DFT results

compound	system	functional	remark	highest harmonic wavenumber of H [cm^-1]	Bader net charge on hydrogen [e]
interstitial H in amorphous In-Mg-O with an In/Mg atomic ratio of 5/1	charge -1, with H bonded to In at 1.90 Å, In at 1.97 Å, In at 2.29 Å, and 2.40 Å from the nearest O	r2SCAN	a learned potential made the glass; this method's wavenumbers just missed their lab check	1422	-0.46